fluorinated bixbyite In2O3(111), with 3.4 F per nm², ligand transfer F* + SiCl2(CH3)2 → Cl* + SiFCl(CH3)2, which hands Cl to a top In atom (originally bonded to 3 O and 3 F), 1.78 nm² cell by ωB97M-V//r²SCAN+rVV10 (remark: r2SCAN+rVV10 missed its lab check on barriers) → activation barrier (from the adsorbed state) 0.76 eV, transition-state energy (relative to the separated reactants) 0.27 eV, reverse barrier (from the adsorbed products) 1.65 eV, overall barrier (largest rise from any state to a later one, desorption included) 0.76 eV
acetic acid adsorbed on bare Si(100), with buckled dimers (p(2×2)), coverage 0.85 per nm², intact by RPA+rSE@PBEsol//r²SCAN+rVV10 (remark: the same calculation in CCSD(T)-corrected RPA+rSE missed its lab check) → adsorption energy (negative if bound) -1.64 eV
adsorbed SiH2Cl2 on Si/Ti-terminated Ti5Si3(0001) by detailed balance with unit sticking on r²SCAN+rVV10//rev-vdW-DF2 (remark: the same calculation in rev-vdW-DF2 missed its lab check on binding energies; run without spin, with rev-vdW-DF2's change with spin added; the program warned about an electronic state; some starts fell apart, so it may be short-lived) → log10 of the desorption rate constant in s⁻¹ (200 °C) -12.4, log10 of the desorption rate constant in s⁻¹ (300 °C) -7.3, log10 of the desorption rate constant in s⁻¹ (400 °C) -3.7
OH-terminated amorphous SiO2 (4.1 OH nm⁻²), reaction O-H* + Ru(EtCp)2 → O-Ru(EtCp)* + EtCpH (Ru(EtCp)2 = bis(ethylcyclopentadienyl)ruthenium) at a full inhibitor layer of butanoic acid (bound by nPrCOOH + OH* → C4H7O2* + H2O; 3.4 per nm²), 1.45 nm² of surface per supercell by rev-vdW-DF2//r²SCAN+rVV10 (remark: not checked against measurements; a higher saddle may lie on the way; one patch of a glass that a learned potential made; the slab has a lower form) → transition-state energy (relative to the separated reactants) 3.38 eV, activation barrier (from the adsorbed state) 4.19 eV
h-boron nitride (P6_3/mmc), point defect Mn_i by HSE06 hybrid DFT → distance from the Mn atom to its nearest neighbour, N (charge +2) 2.30 Å, distance from the Mn atom to its nearest neighbour, B (charge +1) 2.31 Å, distance from the Mn atom to its nearest neighbour, B (charge 0) 2.26 Å, distance from the Mn atom to its nearest neighbour, N (charge -1) 1.97 Å
a 4-atom Ni cluster on Rh(111), unreacted with the surface by r²SCAN+rVV10 (remark: this method missed its lab check; the slab's magnetism may be an artefact) → energy of the heaped or upright form less the flat-lying form 0.74 eV
Sc-doped layered hexagonal AlN (33.3% of cation sites, layers held flat), Al32Sc16N48 SQS supercell, one configuration, coherent with wurtzite (0001) at +3% biaxial strain by r²SCAN+rVV10 (remark: not checked against measurements) → lattice constant a 3.359 Å, lattice constant c 4.357 Å
the CsCl-type NiAl(110) / C11b WSi2(110) junction, listed from the bottom up, matched at 8:5 surface cells, strained by up to 1.6%, each crystal's close-packed rows turned from the last one's by 24° by PBEsol + Landauer transport (remark: the same calculation in r2SCAN missed its lab check on sharp joins of pure metals; an idealized interface; sensitive to the cell, as the crystal has few channels) → specific resistance 9.60 fΩ m², mean electron reflection probability (incident from the lower NiAl) 93.0 %, mean electron reflection probability (incident from the upper WSi2) 47.4 %, Landauer conductance per area 0.07316 ×10¹⁵ S/m²